Computed values

- tetragonal InBi (space group P4/nmm), uniaxial strain ε = +1% along [110]: r2SCAN+rVV10 (remark: doubtful: the k-mesh, or the interpolation on it, may be too coarse) electronic density of states near the Fermi level (within about 0.2 eV) 0.233 states/eV per atom, mean carrier speed at the Fermi energy 6.141 10⁵ m/s
- SrCuZnAs2 (space group I-4m2): LDA electronic density of states near the Fermi level (within about 0.2 eV) 0.353 states/eV per atom
- trigonal PdNi2InSb (space group P3m1), +1% equibiaxial strain in (0001): HISS+SOC electronic density of states near the Fermi level (within about 0.2 eV) 0.358 states/eV per atom, total energy per atom referenced to zero strain 3.072 meV atom⁻¹, average in-plane normal stress (+ tensile, − compressive) 2.936 GPa
- cubic NbFe4Co (space group F-43m): PBEsol electronic density of states near the Fermi level (within about 0.2 eV) 1.181 states/eV per atom, spin polarisation near the Fermi level -38.66 %, G_Hill 111.0 GPa, Young's modulus (Voigt–Reuss–Hill average) 285.4 GPa, stiffness matrix element C11 335.1 GPa, stiffness matrix element C12 164.9 GPa
- tetragonal YPdAl5 (space group P4/mmm), uniaxial strain ε = -1% along [100]: r2SCAN+D3(BJ)-ATM electronic density of states near the Fermi level (within about 0.2 eV) 0.284 states/eV per atom, total energy per atom referenced to zero strain 1.103 meV atom⁻¹, uniaxial stress (tension positive) -2.001 GPa
- Ba2Pd6GaAs (space group R-3m), -1% uniaxial strain along [0001]: OFR2 (remark: doubtful: the average over energy may be far from the value at the Fermi level itself, and can even change the other way) electronic density of states near the Fermi level (within about 0.2 eV) 0.315 states/eV per atom
- monoclinic RuCo2Ni (space group Cm): PBEsol electronic density of states near the Fermi level (within about 0.2 eV) 1.465 states/eV per atom, mean carrier speed at the Fermi energy 2.413 10⁵ m/s, spin polarisation near the Fermi level -7.19 %, maximum site-projected spin moment 1.275 μ_B
- cubic AuGeSb (space group F-43m), under uniaxial strain of +3% in the [110] direction, other dimensions fixed: r2SCAN-L electronic density of states near the Fermi level (within about 0.2 eV) 0.292 states/eV per atom, mean carrier speed at the Fermi energy 7.150 10⁵ m/s, total energy per atom referenced to zero strain 4.443 meV atom⁻¹, uniaxial stress (tension positive) 2.283 GPa
- ZrPd2Cu (space group I4/mmm): MS1 electronic density of states near the Fermi level (within about 0.2 eV) 0.381 states/eV per atom, mean carrier speed at the Fermi energy 5.275 10⁵ m/s
- tetragonal Ti3Fe2Ag (space group P4/mmm): r2SCAN electronic density of states near the Fermi level (within about 0.2 eV) 0.647 states/eV per atom, G_Hill 71.30 GPa, Young's modulus (Voigt–Reuss–Hill average) 186.0 GPa, stiffness matrix element C11 313.5 GPa, stiffness matrix element C12 73.68 GPa, stiffness matrix element C13 114.6 GPa
- monoclinic PbHg4S3Se2 (space group C2/m), using the PbCd4S3Se2 cell parameters: r2SCAN electronic density of states near the Fermi level (within about 0.2 eV) 0.110 states/eV per atom
- rhombohedral GeBi2Se2Te2 (space group R-3m), at a pressure of 6 GPa: BLYP (remark: doubtful) electronic density of states near the Fermi level (within about 0.2 eV) 0.413 states/eV per atom